Computed values

PBE+D3(BJ) gives Al3PAs2 (space group P3m1) a hole effective mass (harmonic mean over directions) of 0.278 mₑ, a Hill shear modulus of 42.40 GPa, a VRH Young's modulus of 107.7 GPa, a C11 of 143.2 GPa and a C12 of 50.06 GPa. rev-vdW-DF2 predicts that RuO4 (space group C2/c) (pressurized to 6 GPa) has a hole effective mass (harmonic mean over directions) of 1.590 mₑ. LDA gives HfZrCl8 (space group P2) (remark: doubtful) a hole effective mass (harmonic mean over directions) of 1.855 mₑ. r2SCAN+D3(BJ) gives Al8Se7S (space group Pm) a hole effective mass (harmonic mean over directions) of 0.520 mₑ. r2SCAN+rVV10 predicts that SnSiO4 (space group R-3m) (pressurized to 8 GPa) (remark: doubtful) has a hole effective mass (harmonic mean over directions) of 3.801 mₑ. PBEsol predicts that Sr3HfZr2O9 (space group Cmmm) (remark: doubtful) has a hole effective mass (harmonic mean over directions) of 1.221 mₑ. LDA predicts that Al3B5N8 (space group Pmm2) (pressurized to 2 GPa) (remark: doubtful) has a hole effective mass (harmonic mean over directions) of 1.234 mₑ. PBEsol gives KLaTi2O6 (space group Amm2) (remark: doubtful) a hole effective mass (harmonic mean over directions) of 1.186 mₑ. PBE predicts that Cu2InAlO4 (space group C2/m) (+1% strain along the [100] axis, no transverse cell relaxation) (remark: doubtful) has a hole effective mass (harmonic mean over directions) of 3.091 mₑ. PBEsol gives AgCu7O4 (space group P2/m) (biaxially strained by -0.75% in the (010) plane) (remark: doubtful) a hole effective mass (harmonic mean over directions) of 0.666 mₑ. PBE predicts that LaAlTa2S8 (space group C2) has a hole effective mass (harmonic mean over directions) of 0.524 mₑ. LDA predicts that Cd2Zn3S3Se2 (space group R3m) has a hole effective mass (harmonic mean over directions) of 0.300 mₑ.